Simulation summary

crystal  symmetry  case  theory  remark  result
second transition state in the aqueous cleavage of the Si-H bond of SiH(SiH3)2-H (a cluster model of silicon) by OH⁻  -  1 further explicit water, etchant at 1 mol/L, associative path; at this point: Si-H breaks and H transfer  ωB97M-V/SMD//B3LYP-D4  -  Si-H Wiberg bond order (bond to the leaving group) 0.11; intrinsic atomic orbital charge on the central Si 0.66 e; intrinsic atomic orbital charge on the leaving H -0.56 e
Σ49 (853)[-111] symmetric tilt grain boundary in bcc Ta  -  -  PBEsol + SOC + Landauer transport  the same calculation in r2SCAN missed its lab check  specific resistance 0.731 fΩ m²; mean electron reflection probability 56.3 %; Landauer conductance per area 0.7704 ×10¹⁵ S/m²
AlHCl* → AlH* + Cl* on Mo(110)  -  -  harmonic transition-state theory on r2SCAN+rVV10//rev-vdW-DF2  the same calculation in rev-vdW-DF2 missed its lab check on barriers; further bonds break past the saddle  log10 of the forward rate constant in s⁻¹ (200 °C) 7.6; log10 of the forward rate constant in s⁻¹ (300 °C) 8.3; log10 of the forward rate constant in s⁻¹ (400 °C) 8.9; log10 of the backward rate constant in s⁻¹ (300 °C, per site at unit coverages) 7.6
hydrogen-passivated silicon (110) surface  -  reaction SnCl2(g) + H* → SnHCl2* (insertion in a surface bond) at a surface Si atom, 1.25 nm² cell  HSE06-D3(BJ)//r2SCAN+rVV10  not checked against measurements  activation barrier (from the adsorbed state) 1.68 eV; transition-state energy (relative to the separated reactants) 0.94 eV; reverse barrier 1.60 eV; overall barrier (largest rise from any state to a later one) 1.68 eV
gaseous InMe(SH)⁺  -  cation of: methyl(sulfanyl)indium  ωB97M-V//ωB97X-D3(BJ)  -  ground-state spin multiplicity 1
amorphous In-Zn oxide (In:Zn = 1:5)  -  O atom (bonded to 2 In and 2 Zn; 3.08 Å from the defect) at interstitial H (charge -1; as H on metal; nearest metals Zn at 1.7 Å, Zn at 1.7 Å, In at 2.7 Å, In at 3.0 Å and Zn at 3.0 Å)  r²SCAN  such values missed their lab check; a learned potential made the glass; usually not the lowest form at this charge  quadrupole coupling C_Q of ¹⁷O 3.55 MHz; field-gradient asymmetry η 0.51
SiO2 on Si(001) (model 4)  -  O atom (bonded to 3 Si at 1.74 to 1.83 Å; 1.8 Å from the defect's centre; 6.1 Å into the amorphous SiO2 from the interface) at a Si dangling bond (backed by three O) (charge +1; 4.3 Å into the amorphous SiO2 from the interface) in a stack  r2SCAN ΔSCF on HSE06 geometries  atoms' shifts narrowly missed their lab check; one small model of the interface; a final state kept from drawing electrons into an empty level  core-level O 1s binding-energy shift (relative to the mean line inside the amorphous SiO2 without the defect) 2.80 eV
aqueous [Cu(HO2)(H2O)4]⁺  -  square pyramidal, doublet, ligand bound by 1 O, protonated at O; ligand, in any protonation state: peroxide  ωB97M-V/SMD//B3LYP-D4 with no outer waters  -  intrinsic atomic orbital charge on Cu 1.39 e; intrinsic atomic orbital charge on the HO2 ligand -0.67 e; mean intrinsic atomic orbital charge per water ligand 0.07 e; intrinsic atomic orbital charge on the most positive H 0.441 e; spin population on Cu 0.70
the reaction CHNH* → CH* + NH* on Al/Ni-terminated NiAl(110)  -  -  optB88-vdW//rev-vdW-DF2  not checked against measurements  reaction energy (each species adsorbed separately) -0.45 eV
gaseous HfHF⁺  -  doublet, cation of: fluorohydridohafnium  ωB97X-D3(BJ)  -  Hirshfeld charge on the Hf atom 1.25 e; Hirshfeld charge on the H atom -0.09 e; Hirshfeld charge on the F atom -0.16 e; Hirshfeld spin population on the Hf atom 0.98; Hirshfeld spin population on the H atom 0.01; Hirshfeld spin population on the F atom 0.01
single gas-phase pair of neutral Y and Tl atoms  -  lowest electronic state found, spin-unrestricted  scalar-relativistic MP2  unlike r2SCAN's  net number of unpaired spins (0.7 Å apart) 0.00; net number of unpaired spins (1.2 Å apart) 0.00; net number of unpaired spins (1.3 Å apart) 0.00; net number of unpaired spins (1.4 Å apart) 0.00; net number of unpaired spins (1.5 Å apart) 0.00
rutile TiO2  P42/mnm  Ga on Ti's site, charge +1, spin 1, about Cs symmetry, nucleus: O with 3 Ti at 1.92 to 2.09 Å, 2.71 Å from the atom with the most spin, mean of 2 alike  HSE  -  isotropic ¹⁷O hyperfine coupling a -6.77 MHz; axial ¹⁷O hyperfine coupling b (A∥ = a + 2b) 2.90 MHz; quadrupole coupling eQVzz/h of ¹⁷O -1.81 MHz; field-gradient asymmetry η 0.86; net spin on the atom (in its Voronoi cell) 0.062 electrons; net s spin on the atom (in its PAW sphere) 0.002 electrons
Al substitutional at the S site of freestanding single-layer 2H-WS2  -  -  r2SCAN+rVV10 + SOC  its spin or shape changed in this method; such values missed their lab check  transition level above valence band (-1/-2) 2.25 eV; transition level below conduction band (-1/-2) -0.54 eV; transition level relative to the vacuum level (-1/-2) -3.47 eV
clean Cu(111)  -  reaction Hf(NMe2)4 → C8H23HfN4* + H* (by C-H scission; Hf(NMe2)4 = tetrakis(dimethylamido)hafnium) at a full inhibitor layer of 1-hexyne (bound by BuCCH → C6H9* + ½ H2; 6.1 per nm²), less one molecule per cell,, 1.48 nm² cell, gas at 10 Pa  transition-state theory on rev-vdW-DF2//r2SCAN+rVV10  not checked against measurements; a surface atom is drawn up, over an unknown barrier; from a constrained structure, not a true saddle; the final products' energy is unknown; with estimated vibrations  log10 of the net rate per site in s⁻¹, ignoring competing reactions (150 °C) -43.3; log10 of the net rate per site in s⁻¹, ignoring competing reactions (250 °C) -36.1; log10 of the net rate per site in s⁻¹, ignoring competing reactions (350 °C) -31.1
substitutional F on the O site in amorphous In-Ga-O (In:Ga = 1:2)  -  at an O site originally bonded to Ga at 1.86 Å, Ga at 1.87 Å, Ga at 2.06 Å  HSE  a learned potential made the glass; not checked against measurements; one site in one model  reaction energy of filling the O vacancy (negative if favourable) (from ½F2, charge 0 when empty and +1 when filled, Fermi level at the conduction band minimum) -4.54 eV; reaction energy of filling the O vacancy (negative if favourable) (from ½F2, charge +2 when empty and +1 when filled, Fermi level at the conduction band minimum) -4.22 eV
reaction GaH3(NH3)(g) + e⁻ → GaH2(NH3)⁺(g) + H⁻(g) + e⁻  -  -  B2GP-PLYP-D3(BJ)//ωB97X-D3(BJ)  not checked against measurements  thermochemical threshold energy at 0 K 8.50 eV
the reaction SiH(CH3)3* → Si(CH3)3* + H* on Ir(111) precovered with 11.6 F per nm²  -  1.03 nm² cell  rev-vdW-DF2  this method missed its lab check on clean surfaces' barriers; any barrier to entering the layer is left out  energy of the transition state relative to the gas-phase reactant -2.15 eV
ceria (CeO2)  Fm-3m  interstitial Cr  r²SCAN  a lower state may be missing  local moment on the Cr atom (charge +4, in its PAW sphere) 1.67 μB; local moment on the Cr atom (charge +3, in its PAW sphere) 2.39 μB
Ni2Al3  P-3m1  Al lattice sites left vacant at random, 3.0 per 100 lattice sites, or 5% of the Al sites  GGA-PBEsol  -  root-mean-square displacement of the atoms from their lattice sites 0.06 Å; largest principal strain against the perfect crystal at equal volume (in any cell, uncertain by up to 2 points) 0.4 %
amorphous Al2O3 with 7.2 OH per nm²  -  reaction MoCl5 → MoCl4* + Cl* at a full inhibitor layer of trichloro(propyl)silane (bound by Si(nPr)Cl3 + H* → SiC3H7Cl2* + HCl; 2.7 per nm²), 1.11 nm² cell, gas at 10 Pa  transition-state theory on r2SCAN+rVV10  not checked against measurements; from a constrained structure, not a true saddle; one patch of a glass that a learned potential made; the slab has a lower form; with estimated vibrations  log10 of the prefactor of the reaction from the adsorbed state in s⁻¹ (400 °C) 10.3; log10 of the rate constant of the reaction from the adsorbed state in s⁻¹ (400 °C) -1.0
H diffusion into the Ru(0001) surface  -  1.7 H atoms/nm², from its most stable site up to 2.15 Å deep to that 2.15 to 4.3 Å deep, no tunneling  rev-vdW-DF2 + harmonic transition-state theory  -  log10 of the rate constant in s⁻¹ (200 °C) 6.1; log10 of the rate constant in s⁻¹ (300 °C) 7.3; log10 of the rate constant in s⁻¹ (400 °C) 8.2
amorphous WO3 with 4.1 OH per nm² (a model of tungsten's native oxide)  -  reaction MoCl5 → MoCl4* + Cl* at a full inhibitor layer of butylphosphonic acid (bound by BuPO3H2 + OH* → PC4H10O3* + H2O; 1.4 per nm²), less one molecule per cell,, 1.46 nm² cell  optB88-vdW//r2SCAN+rVV10  not checked against measurements; one patch of a glass that a learned potential made  reaction energy (from the separated reactants to the adsorbed products) -1.04 eV
gas-phase dissociation BCl2(NMe2) → BCl(NMe2) + Cl  -  -  r2SCAN-D4//ωB97X-D3(BJ)  not checked against measurements  bond dissociation energy at 0 K 4.99 eV
TiCu2P  I4_1/amd  r2SCAN structure  LAK  -  mean Fermi velocity 3.53 ×10⁵ m/s